Simulation summary

clean AlN(101̄0) surface, reaction SiH4(g) → SiH3* + H* (dissociative adsorption; SiH3 goes to the Al atom and H to the N atom) at two top atoms that face each other across a trough (bare Al and bare N), in-plane supercell area 1.23 nm² / HSE06-D3(BJ)//r²SCAN+rVV10 (remark: r2SCAN+rVV10 missed its lab check on barriers) / transition-state energy relative to the adsorbed state 0.56 eV / apparent activation energy (TS relative to the separated reactants) -0.10 eV / activation energy of the reverse reaction 1.72 eV
TiC (No. 225), vacancy-assisted beryllium migration, replacing carbon, with a carbon-site vacancy as its partner / RPBE on r²SCAN geometries (remark: not checked against measurements; activation energies built on it missed their lab check) / E_m (3D) 2.03 eV / highest saddle-point energy for solute jumps, relative to the most stable solute–vacancy pair 1.11 eV
amorphous InGaZnO_x (In/Ga/Zn molar ratio 5/1/3), O atom (bonded to 1 In, 1 Ga and 2 Zn at 1.90 to 2.22 Å), pristine, quenched model 6 / r²SCAN (remark: such values missed their lab check; a learned potential made the glass) / ¹⁷O C_Q 2.28 MHz / asymmetry parameter η of the electric field gradient tensor 0.45
tin at the coincidence-lattice interface of rhodium (111) with the tantalum-terminated (0001) face of WC-type TaN, one impurity atom per 1.00 nm², near-coincidence match of 16:13 surface cells, in-plane rotation 13.9°, misfit accommodated by straining TaN 1.5% and 1.5% / GGA-PBEsol (remark: not checked against measurements; an idealized interface, with no sites tried inside the TaN) / segregation energy at the most stable site, relative to a substitutional site in bulk Rh (negative = favorable segregation) -0.28 eV
GaN, sulfur–vacancy defect pair (S_N–V_Ga), net magnetization 3 μB (q = +1), 2 μB (q = 0), metastable geometry for q = 0 / DD-r²SCAN (remark: the spin is unsure) / configuration-coordinate difference ΔQ between the q = +1 and q = 0 equilibrium geometries 1.75 amu^½ Å / maximum displacement of any atom between the q = +1 and q = 0 geometries 0.11 Å
zinc-blende InP (F-43m), Si on P's site, charge 0, spin 1/2, about Cs symmetry, nucleus: In with 3 P at 2.54 to 2.56 Å and 1 Si at 2.65 Å, 2.65 Å from the atom with the most spin / DD-PBE0 on HSE06 geometries (remark: sensitive to the k-mesh) / net unpaired spin inside the atomic Voronoi polyhedron 0.069 electrons
clean In₀.₅Ga₀.₅As(110), Cl atom (bonded to Mo) of intact adsorbed MoO2Cl2, θ = 0.69 nm⁻² / r²SCAN ΔSCF on r²SCAN+rVV10 geometries (remark: not checked against measurements; the alloy is an ordered stand-in) / Cl 2p3/2 CLS in the initial-state approximation, relative to Cl bonded to Mo in isolated MoO₂Cl₂ molecules -0.99 eV
Si/Sn co-substituted Pca2₁ HfO₂ (Si on 3.12% of cation sites, Sn on 3.12% of cation sites), zero stress, single Hf₃₀SiSnO₆₄ SQS, homogeneous polarization switching via the tetragonal phase / GGA-PBEsol (remark: the same calculation in r2SCAN+rVV10 missed its lab check; the tetragonal structure is distorted; real films switch at far lower fields) / forward intrinsic coercive field (maximum-slope estimate from the switching path) 14.8 MV/cm / theoretical intrinsic coercivity from the steepest slope of the polarization-reversal path, backward 15.3 MV/cm
NH₃-promoted aqueous hydrolysis of the Si-Si bond of SiH(OH)₂-SiH₃ (Si cluster model), 3 additional explicit water molecules, 1 M etchant, associative pathway, not the lowest path found / LC-ωPBE-D3(BJ)/SMD//B3LYP-D4 (remark: this method missed its lab check) / Gibbs energy of activation at 25 °C taken as the largest increase from the reactants or any preceding minimum 62.8 kJ mol⁻¹
a single W adatom on two layers of pseudomorphic Mo on Ru(0001) / r²SCAN+rVV10 (remark: the added element's arrangement is assumed) / shortest distance to an Mo atom at the transition state of the lowest-barrier hop 2.39 Å / transition-state height above the clean surface's topmost atom, for the lowest-barrier hop 1.76 Å / q_Bader at the saddle point of the easiest hop -0.09 e / absolute Hirshfeld spin moment of the adatom at the saddle point of the easiest hop 0.00 Bohr magnetons
amorphous Ga-Zn mixed oxide with a molar Ga-to-Zn ratio of 5:1, Ga atom (bonded to 4 O at 1.81 to 1.88 Å) (the 3rd highest in coupling of 3 such), pristine, quenched model 5 / HSE06 on r²SCAN geometries (remark: such values missed their lab check; a learned potential made the glass) / quadrupole interaction constant C_Q of the ⁷¹Ga nucleus 16.6 MHz
cuprite Cu₂O, zinc–vacancy defect pair (Zn_Cu–V_O), charge -1, atom: Cu with 1 O at 1.94 Å, 2 Cu at 2.34 to 2.38 Å and 1 Zn at 2.58 Å, 1.5 Å from the defect / r²SCAN / QTAIM atomic charge of Cu in the ground state 0.19 e / Δq_Bader(Cu) relative to the pristine bulk -0.36 e
MoF₆ adsorbed on Si-terminated Mo₃Si(110) precovered with 17.7 Mo per nm², slab cell with a surface area of 1.35 nm² / optB88-vdW//rev-vdW-DF2 (remark: the same calculation in rev-vdW-DF2 missed its lab check on clean surfaces; it may split as it lands; it binds differently on the clean surface) / adsorption energy difference from the bare surface (positive if weaker) -3.46 eV
monoclinic (P21/c) ZrO2 with Ga on 3.12% of the cation sites and V on 3.12% of the cation sites, stress-free, one quasi-random Zr30GaVO64 cell / DFT-LDA / mean static relative permittivity at constant strain 21.0 / lowest principal low-frequency permittivity at constant strain, electronic plus ionic 16.8 / second-largest principal static permittivity at constant strain 22.1 / maximum principal static dielectric constant, strain-clamped 24.2
silicon monolayer on germanium (001)-(2×1), hydrogen-passivated away from the reaction site, reaction Cl* + H* → HCl(g) (recombinative desorption) at the two atoms of one dimer (Si-Cl and Si-H), in-plane supercell area 2.56 nm² / r²SCAN+rVV10 (remark: not checked against measurements) / net reaction energy to the desorbed, separated products 3.01 eV
amorphous InGaZnO_x (In/Ga/Zn molar ratio 2/3/1), Ga atom (bonded to 4 O at 1.80 to 1.85 Å), pristine, quenched model 4 / HSE06 on r²SCAN geometries (remark: such values missed their lab check; a learned potential made the glass) / quadrupole interaction constant C_Q of the ⁷¹Ga nucleus -10.4 MHz
H interstitial near the amorphous SiO₂/monolayer MoS₂ interface, within amorphous SiO₂, 7.7 Å off interface 2, attached to 1 O in charge state q = +1, to 1 Si in charge state q = -1 / r²SCAN+rVV10 (remark: one site in one model; the same calculation in HSE06 missed its lab check) / effective Hubbard correlation energy U of the defect at charge 0 -1.28 eV
polar orthorhombic (Pca21) HfO2 with Ca on 3.12% of the cation sites, compensating vacancies on 1.56% of the O sites and uncompensated vacancies on 3.12% of the O sites, stress-free, one quasi-random Hf31CaO61 cell, uniform polarization reversal through the tetragonal structure / r²SCAN+rVV10 (remark: not checked against measurements; probably an upper bound) / switching barrier E_b 66.7 meV per formula unit
alpha-quartz SiO₂ (No. 154), germanium–magnesium defect pair (Ge_Si–Mg_Si), charge -1, spin 1/2, about C1 symmetry, nucleus: O with 1 Si at 1.61 Å and 1 Mg at 1.92 Å, 2.57 Å from the atom with the most spin / HSE (remark: HSE06, which gave the structure, may spread the hole too far) / smallest-magnitude principal value of the ¹⁷O hyperfine tensor 17.7 MHz / oxygen-17 hyperfine interaction tensor eigenvalue with the middle absolute value 18.6 MHz / largest-magnitude principal value of the ¹⁷O hyperfine tensor -166 MHz / A_iso^core(¹⁷O) 51.2 MHz
Al(CH₃)₃* + CuI* → Al(CH₃)₃I* + Cu* over Al/Cu-terminated η2-CuAl(001), axes labelled so that b < c < a / r²SCAN+rVV10//rev-vdW-DF2 (remark: the same calculation in rev-vdW-DF2 missed its lab check; further bonds break past the saddle) / transition-state energy relative to the separately adsorbed reactants 1.16 eV
amorphous Ga-Zn mixed oxide with a molar Ga-to-Zn ratio of 1:1, Ga atom (bonded to 5 O at 1.89 to 2.10 Å), pristine, quenched model 4 / HSE06 on r²SCAN geometries (remark: such values missed their lab check; a learned potential made the glass) / quadrupole interaction constant C_Q of the ⁷¹Ga nucleus -21.0 MHz
V_As near the Al₂O₃/As-terminated GaAs(001) interface, 0.7 Å from interface 1 toward the GaAs bulk, top As-terminated (001) GaAs/Al₂O₃ boundary, bonds to 2 Al + 2 Ga / HSE (remark: one site in one model; includes a wider rearrangement of the stack; the defect moves or rebonds away from this site; this method missed its lab check) / Fermi level position above the GaAs VBM where the stable charge state changes between 0 and -1 0.37 eV / trap level (0/-1) below E_C of GaAs 0.88 eV / (0/-1) charge transition level above the VBM of amorphous Al₂O₃ 4.36 eV / thermodynamic transition level (0/-1), energy below the conduction band minimum of amorphous Al₂O₃ 1.08 eV
amorphous In-Zn mixed oxide with a molar In-to-Zn ratio of 1:1, Zn atom (with a share of the trapped electrons; neighbours O at 1.93, 2.03 and 2.15 Å; nearest metal In at 2.60 Å; 1.76 Å from the defect) at an O vacancy (charge 0; the missing O was bonded to 1 In and 2 Zn; nearest metals In at 1.2 Å, Zn at 1.8 Å, Zn at 1.8 Å, In at 3.4 Å and Zn at 3.5 Å) / r²SCAN (remark: a learned potential made the glass) / Δn_s in the atomic sphere relative to the same atom without the defect 0.06
bare Cu(111), reaction Ni(CO)4 → Ni(CO)3* + CO* (dissociative adsorption), 0.88 nm² cell / RPBE//r²SCAN+rVV10 (remark: r2SCAN+rVV10 missed its lab check on barriers) / transition-state energy relative to the adsorbed state 0.10 eV / apparent activation energy (TS relative to the separated reactants) 0.92 eV / activation energy of the reverse reaction 0.26 eV / energetic span of the reaction path (largest rise from any state to a later one) 0.92 eV
hydroxylated TiO₂ (anatase) (001), 4.7 terminal OH/nm^2, reaction O-H* + SiH3(NiPr2) → O-SiH3* + HNiPr2 (first ligand exchange), in-plane supercell area 1.28 nm² / r²SCAN+rVV10 / ZPE correction to the adsorption energy of the unreacted adsorbed state 0.00 eV / ZPE correction to the reaction energy, separated reactants → separated products 0.05 eV
WCl₅ on hydroxylated β-phase Ga₂O₃(010), 5.8 terminal and 5.8 bridging OH per nm², intact molecule, surface coverage 0.73 nm^-2 / rev-vdW-DF2//r²SCAN+rVV10 (remark: not checked against measurements; a bond of the surface opens) / electronic adsorption energy ΔE_ads, exothermic negative -2.16 eV
amorphous InGaZnO_x (In/Ga/Zn molar ratio 4/1/1), O atom (bonded to 3 In and 1 Zn; 3.54 Å from the defect) at interstitial H (charge -1; as H on metal; nearest metals In at 1.8 Å, In at 2.1 Å, Zn at 3.0 Å, In at 3.1 Å and In at 3.4 Å) / r²SCAN (remark: not checked against measurements; a learned potential made the glass; usually not the lowest form at this charge; without the cell's charged background, about 0.2 eV higher per unit of positive charge; with the core hole its sign may differ) / initial-state O 1s core-level shift (CLS) from the mean O binding energy in the defect-free film 0.28 eV / initial-state chemical shift of the O 1s XPS binding energy from the same atom's defect-free value 0.08 eV
H-passivated Si(110) (initially one H per top-layer Si) with HF added at a coverage of 0.8 nm⁻², recoil ejection of SiHF from the surface, entire SiHF fragment knocked perpendicularly away from the surface, initially held by 2 Si–Si bonds with its Si atom 1.45 Å lower than the highest atom, lateral cell area 1.25 nm², 0 K / PBEsol on r²SCAN geometries (remark: the same calculation in r2SCAN missed its lab check on differences between elements' cohesive energies) / energy required to fully detach neutral SiHF without re-optimisation of either fragment 4.66 eV
amorphous In-Ga-Zn oxide (In:Ga:Zn = 1:1:2), Zn atom (bonded to 4 O; 3.44 Å from the defect) at an O vacancy holding two H (charge 0; as two H on metals; the missing O was bonded to 2 In and 2 Zn; nearest metals Zn at 1.8 Å, In at 2.2 Å, In at 2.4 Å, Zn at 2.6 Å and Ga at 3.3 Å) / HSE06 on r²SCAN geometries (remark: such values missed their lab check; a learned potential made the glass) / electric quadrupole interaction constant C_Q(⁶⁷Zn) 42.2 MHz
W_Hf defect near the amorphous HfO₂/1L WSe₂ interface, within a-HfO₂, 1.8 Å beyond interface 1, first shell of 5 O / HSE06+D3(BJ) (remark: one site in one model) / spin-only total magnetic moment of the supercell, charge state 0 2 Bohr magnetons / W–O bond length, the shortest bond of the W atom, in charge state 0 1.890 Å / q_IAO(W), charge state 0 1.55 e / maximum on-site spin moment from Hirshfeld partitioning, on W, charge state 0 1.49 Bohr magnetons
amorphous In-Zn oxide (In:Zn = 1:5), O atom (bonded to 4 Zn; 2.33 Å from the defect) at an O vacancy holding one H (charge +1; as H on metal; the missing O was bonded to 1 In and 3 Zn; nearest metals Zn at 2.1 Å, Zn at 2.2 Å, Zn at 2.4 Å, In at 2.4 Å and Zn at 3.1 Å) / r²SCAN (remark: such values missed their lab check; a learned potential made the glass) / ¹⁷O C_Q -2.31 MHz / asymmetry parameter η of the electric field gradient tensor 0.62
splitting of the silicon model compound SiF₃-SiH(SiH₃)₂ at the Si-Si bond by the HF₂⁻ anion in water, 3 additional explicit water molecules, 1 M etchant, associative mechanism / PBE0-D3(BJ)/SMD//B3LYP-D4 (remark: this method missed its lab check) / Gibbs energy change ΔG for forming the prereaction complex from the separated reactants at 25 °C 31.2 kJ mol⁻¹ / relative free energy ΔG of the adduct IM1 at 25 °C (separated reactants taken as zero) -18.2 kJ mol⁻¹ / G_rel of the second TS (H transfer and Si–F bond formation, 25 °C, zero at the isolated reactants) 14.4 kJ mol⁻¹ / ΔG(separated reactants → adduct Int2) at 25 °C -1.8 kJ mol⁻¹ / Gibbs energy of the third transition state relative to the separated reactants (Si-Si breaks and 2 H transfers, 25 °C) 31.8 kJ/mol / ΔG_PC relative to isolated reactants (T = 25 °C) -109.3 kJ mol⁻¹